Calculated properties

Sc3Pd7 (P-1)
functional: BLYP
mean density of states in a window of roughly ±0.4 eV centred on EF: 0.337 states/eV per atom

Ni6AuCu2Sn3 (I4/mmm), neutral Ni vacancy (8-fold site), 24-atom cell
functional: HSE06
mean density of states in a window of roughly ±0.4 eV centred on EF: 0.383 states/eV per atom